[rVV10] Co₂NbTe₃ (P2₁/m, no. 11), freestanding sheet, number of layers: 1: total magnetic moment per atom = 0.3 Bohr magnetons per atom
[AM05] NiPt₂Fe (I4̄m2, no. 119), (1 0 0) surface, thickness t = 7.4 Å: total magnetic moment per atom = 1.1 Bohr magnetons per atom
[DFT (PBEsol)] Mn₃B₂ (P4/mbm, no. 127), (1 0 1) surface, thickness t = 6.4 Å: total magnetic moment per atom = 0.8 Bohr magnetons per atom
[HSE12] AlRhFeHf, film with its surfaces parallel to the (110) planes, roughly 9 Å in thickness, outermost Al sites occupied by Ga: total magnetic moment per atom = 0.3 Bohr magnetons per atom
[DFT (PBEsol)] UWB4 (Cmmm) (remark: doubtful): total magnetic moment per atom = 0.1 Bohr magnetons per atom
[r2SCAN meta-GGA] TmH₃ (P6₃/mmc, no. 194): total magnetic moment per atom = 0.5 Bohr magnetons per atom
[HSE06 hybrid DFT] Ni₂Co₇Ir (C2/m, no. 12), (1 1 0) surface, thickness t = 9.8 Å: total magnetic moment per atom = 1.7 Bohr magnetons per atom
[HSEsol] InNi₂Pu₂ (P4/mbm, no. 127), (1 0 0) surface, thickness t = 10.6 Å (remark: not the ground state): total magnetic moment per atom = 2.1 Bohr magnetons per atom
[r2SCAN meta-GGA] NiRhRu₄ (P3m1, no. 156), (112̄0) surface, thickness t = 5.3 Å (remark: doubtful): total magnetic moment per atom = 0.4 Bohr magnetons per atom
[r2SCAN meta-GGA] CoPt (P4/nmm), (110) surface, 7.6 Å film: total magnetic moment per atom = 1.2 Bohr magnetons per atom
[optB86b-vdW] Cr3W3Pt2 (R32): total magnetic moment per atom = 0.3 Bohr magnetons per atom
[WC] Ni₃Co₂ (I4/mmm, no. 139), (1 1 0) surface, thickness t = 5.2 Å: total magnetic moment per atom = 1.2 Bohr magnetons per atom
[r²SCAN+rVV10] Fe₆ScGe₄ (R3̄m, no. 166) (remark: not the ground state): total magnetic moment per atom = 1.4 Bohr magnetons per atom
[r2SCAN meta-GGA] Pt₂Fe (I4₁/amd, no. 141), (0 0 1) surface, thickness t = 17.2 Å: total magnetic moment per atom = 1.4 Bohr magnetons per atom
[r2SCAN meta-GGA] SrMn2Si2 (Fmmm): total magnetic moment per atom = 1.6 Bohr magnetons per atom
[DFT (PBEsol)] Cu₂Au₈Mn, film with its surfaces parallel to the (110) planes, ~8 Å thick, indexed on the ordered crystal's axes, outermost Au replaced by Hg: total magnetic moment per atom = 0.4 Bohr magnetons per atom